[PBEsol+DMFT] LaPdNiSb2 (100) surface in P4/nmm, 4.6 Å film: computed energy band gap = 0.0 eV
[r2SCAN+D3(BJ)] TiAl2Cl8 in C2/c: a = 17.04 Å, cell length b = 7.502 Å, c-axis lattice parameter = 11.76 Å
[PBEsol] PuCl3 in P63/m, (0001) surface, 8.3 Å film: total magnetic moment per atom = 1.2 μB/atom
[r2SCAN+rVV10] CoTeBr in Cm, iodine substituting for tellurium, 1 in 12: a = 6.247 Å, cell length b = 3.615 Å, c-axis lattice parameter = 6.615 Å, average nearest-neighbor distance at the 3-coordinate dopant site = 2.679 Å, ΔV_atom/V_atom = 1.628 %
[r2SCAN+D3(BJ)-ATM] BaAuZnIn in R3m, neutral nitrogen at an interstitial site, 32-atom cell: density of states within about 0.4 eV of the Fermi energy = 0.511 states/eV per atom
[r²SCAN] PtPd2Ni5 in Pmm2, neutral nickel vacancy defect (site 5 of 5), 32-atom cell (remark: doubtful: the cells may be in different spin or electronic states, so their differences needn't come from the stated change): density of states within about 0.4 eV of the Fermi energy = 1.050 states/eV per atom, electron spin polarization in an energy window around EF = -69.18 %, cell spin magnetic moment = 20.24 Bohr magnetons
[HSE06] Na3InP2O8 in C2/m, neutral sodium vacancy defect (6-fold site), 42-atom cell: computed widest band gap in the vicinity of the Fermi level = 5.110 eV, computed highest occupied to lowest unoccupied eigenvalue gap = 0.000 eV, cell spin magnetic moment = 1 Bohr magnetons, largest local spin magnetic moment μ_spin = 0.112 Bohr magnetons
[MN15-L] MgZnAl in P31m, neutral zinc vacancy defect (next to 6 Al and 3 Mg), 27-atom cell: density of states within about 0.4 eV of the Fermi energy = 0.359 states/eV per atom
[HSE06] YZrGe in I4/mmm, aluminum substituting for germanium, 1 in 10: substitution energy E_sub = 1.5 eV
[PBEsol+SOC] CoNiCuAl3 (110) surface in P4mm, 4.1 Å film: density of states within about 0.2 eV of the Fermi energy = 0.745 states/eV per atom, largest local spin magnetic moment μ_spin = 0.466 Bohr magnetons, largest magnitude of the atomic orbital moment μL = 0.043 Bohr magnetons
[r²SCAN] AlB3P2As2 in P3m1, neutral arsenic vacancy defect (3-fold site), 32-atom cell, from the pure elements: formation enthalpy = 2.7 eV
[BEEF-vdW] chalcopyrite cadmium germanium phosphide, silicon substituting for phosphorus, 1 in 16: cell spin magnetic moment = 0.940 Bohr magnetons, largest local spin magnetic moment μ_spin = 0.165 Bohr magnetons
[PBEsol] NaAg2TlSe2 (11-20) surface in P-3m1, 6.7 Å film: surface energy σ = 0.5 J/m^2
[r²SCAN] Pd5Cu4 (110) surface in I4/mmm, 11.4 Å film: density of states within about 0.2 eV of the Fermi energy = 0.704 states/eV per atom
[r²SCAN] RbMnI3 in P-1, neutral Li interstitial, 30-atom cell, from the pure elements (remark: doubtful: it includes the strain energy of another functional's geometry): formation enthalpy = 0.3 eV
[rev-vdW-DF2] rock-salt tantalum carbide in Fm-3m (remark: doubtful: it includes the strain energy of another functional's geometry): heat of formation = -0.7 eV/atom; vs expt.: formation enthalpy -143.6 kJ/mol (298 K)
[PBEsol0] delafossite LaCuO2 in R-3m: computed widest band gap in the vicinity of the Fermi level = 4.655 eV, computed highest occupied to lowest unoccupied eigenvalue gap = 4.655 eV
[r2SCAN-L] MoIr7 in Fm-3m: density of states within about 0.4 eV of the Fermi energy = 0.819 states/eV per atom
[r²SCAN] YScAsSe in R3m, neutral yttrium vacancy defect, 52-atom cell: density of states within about 0.4 eV of the Fermi energy = 0.406 states/eV per atom
[MACE-MPA-0+D3(BJ) (machine-learned potential)] Sr2AlNbO6 in Fm-3m, Zn substituting for Al, 1 in 4: substitution energy E_sub = 5.4 eV
[r²SCAN] CaIrGaAl in C2/m, (001) surface, 7.1 Å film: surface energy σ = 1.1 J/m^2
[PBEsol] Ti5Si3N in P63/mcm, neutral oxygen at an interstitial site, 36-atom cell: density of states within about 0.4 eV of the Fermi energy = 0.506 states/eV per atom
[r²SCAN] Y3Sc2InN6 in C2/m (remark: doubtful): me* = 0.35 m0
[r²SCAN] Ti2Rh3Cu, (10-10) film, about 7 Å thick ({211} on the underlying cubic axes): density of states within about 0.2 eV of the Fermi energy = 0.738 states/eV per atom